DFT results

Gd2RhSi3 (space group P6/mmm) by r2SCAN => mean atomic volume 19.6 Å^3/atom
BaTb2PdO5(111) slab (space group P4/mbm) by r2SCAN (remark: may be polar) => specific surface energy 1.56 J/m^2
Cr8O21 (space group P-1) by HSE06 => theoretical energy gap 2.49 eV
Ta4N5 (space group I4/m), interstitial Al by r2SCAN => volume occupied by a single inserted Al atom 3.1 Å^3, M_tot(host cell + one Al atom) − M_tot(host cell) 0.00 μ_B
Ag2HgSiSe4 (space group Pc) by r2SCAN+rVV10 => magnetization M 0.00 μB/atom
CsTl3Bi2 (space group P-62m) by r2SCAN+rVV10 => mean atomic volume 36.5 Å^3/atom
Mg6In2N (space group P4/mmm) by r2SCAN => mean atomic volume 18.9 Å^3/atom
Ca2Ir3O8 (space group R-3m) by r2SCAN => mean atomic volume 13.0 Å^3/atom
CuCd2AlTe4 (space group I-42m) by HSE06 => theoretical energy gap 1.83 eV
LaNiB3O7 (space group Cmme) by r2SCAN+U+rVV10 => crystal density 5.22 g/cm^3, decomposition energy (negative if stable) -28 meV/atom
scheelite-type LaAsO4 by r2SCAN+rVV10 => mean atomic volume 13.2 Å^3/atom
Ag2ZnSnTe3S (space group Cm) by the study of doping limits (r2SCAN+rVV10, against HSE06's band edges) => E_CBM − E_pin for n-type doping 0.052 eV
iridarsenite (IrAs2) by r2SCAN+rVV10 => compression modulus 173 GPa
NiIrGe2 (space group P2_1/m) by r2SCAN => mean atomic volume 14.7 Å^3/atom
Pb2V2O7(001) slab (space group P2_1/c) by r2SCAN+U => H2O adsorption energy at a metal or metalloid cation site -0.52 eV
ordered Ba0.25Sr0.75 (space group Pm-3m) by r2SCAN => ΔHf 0.01 eV atom⁻¹